wurtzite GaN (P63mc), Ca on Ga's site next to Ca on Ga's site, charge -1, spin 1/2, about Cs symmetry, nucleus: Ca with 5 N at 2.20 to 2.93 Å, part of the defect, 2.29 Å from the atom with the most spin / DD-PBE0 on HSE06 geometries (remark: the isotropic part lacks core polarization) / ⁴³Ca Fermi contact coupling 0.62 MHz / anisotropic ⁴³Ca hyperfine constant b (A∥ = a + 2b) -1.97 MHz
aluminum nitride, complex formed by aluminum-site calcium and aluminum-site calcium, charge -1, spin 1/2, about Cs symmetry, nucleus: Ca with 4 N at 2.18 to 2.24 Å, part of the defect, 2.21 Å from the atom with the most spin / HSE (remark: the isotropic part lacks core polarization) / ⁴³Ca Fermi contact coupling -11.0 MHz / anisotropic ⁴³Ca hyperfine constant b (A∥ = a + 2b) -6.34 MHz